Computed values

An O atom (bonded to 1 Ga and 3 Zn; 2.67 Å from the defect) at an O vacancy holding one H (charge -1; as H on metal; the missing O was bonded to 1 In, 1 Ga and 1 Zn; nearest metals Ga at 1.8 Å, Zn at 2.1 Å, In at 2.6 Å, Zn at 2.7 Å and Zn at 3.3 Å) in amorphous-phase InGaZnO4 was studied in HSE06 on r²SCAN geometries (remark: such values missed their lab check; a learned potential made the glass; it may ionize in a larger cell; metals trap two of the electrons, and in HSE06 such forms are almost never as stable as charge +1; includes a lasting rearrangement of the glass; the sign means little, as η is near 1), where its ¹⁷O quadrupolar coupling constant C_Q equals -2.41 MHz.